## BaLaPd2As2 (space group P-3m1), Pd(As)^× center, 24-atom supercell
PBEsol results
electronic DOS in a window of about ±0.4 eV centered on the Fermi energy: 0.437 states/eV per atom